Ca(OH)2 (C2/c) | r2SCAN | electron DOS effective mass 0.49 m₀ | effective density of states for electrons at T = 300 K 8.7e+18 cm^-3 | energy offset of the second conduction band from the first 1.38 eV | effective mass of a hole (m*h) 2.9 m₀ | effective hole mass for density of states calculations 3.8 m₀ | valence band effective density of states Nv at 300 K 1.8e+20 cm^-3
GaIn2Ag3Se6 (C2, #5) | r2SCAN+rVV10 | electron DOS effective mass 0.080 m₀ | effective density of states for electrons at T = 300 K 5.6e+17 cm^-3 | energy offset of the second conduction band from the first 1.51 eV | effective mass of a hole (m*h) 0.58 m₀ | effective hole mass for density of states calculations 0.70 m₀ | valence band effective density of states Nv at 300 K 1.5e+19 cm^-3
Bi2CaS4 (Pnma, #62) | r2SCAN+rVV10 | electron DOS effective mass 1.5 m₀ | effective density of states for electrons at T = 300 K 4.4e+19 cm^-3 | energy offset of the second conduction band from the first 0.00 eV | effective mass of a hole (m*h) 0.90 m₀ | effective hole mass for density of states calculations 1.8 m₀ | valence band effective density of states Nv at 300 K 5.9e+19 cm^-3
MoSnBiO6 (P42nm, #102) | r2SCAN+U | electron DOS effective mass 2.9 m₀ | effective density of states for electrons at T = 300 K 1.2e+20 cm^-3 | energy separation to the next conduction band of the same spin 0.00 eV | energy distance to the bottom of the conduction band of opposite spin 0.40 eV | effective mass of a hole (m*h) 1.5 m₀ | effective hole mass for density of states calculations 1.3 m₀